DFT results

We ran PET-OMAD-S+D3(BJ) (machine-learned potential) on MgBeCd4Se2Te4 (C2) and found that its ΔEf is -0.43 eV per atom. When MgZn5GeO8 (Immm, no. 71) is calculated with r2SCAN+D3(BJ)-ATM, the ΔEf is -1.82 eV per atom. When Al3InSi2S2 (C2) is calculated with DFT-PBEsol, the ΔEf is -0.30 eV per atom. When Sn7S2Se2Te3 (R-3m) is calculated with DFT-r2SCAN, the ΔEf is -0.33 eV per atom. We ran PET-MAD-S 1.6+D3(BJ) (machine-learned potential) on Ca3SeC3 (Cmmm, no. 65) and found that its ΔEf is -0.77 eV per atom. We ran DFT-HSE06 on Pb3HgSe2Te2 (R3m, no. 160) and found that its ΔEf is -0.40 eV per atom. We ran PET-OMAD-S+D3(BJ) (machine-learned potential) on ZrGe2N4 (R3m) and found that its ΔEf is -0.57 eV per atom. When Zr8LiPdAg2 (I4/mmm) is calculated with DFT (LDA) (remark: doubtful: it includes the strain energy of another functional's geometry), the ΔEf is -0.14 eV per atom.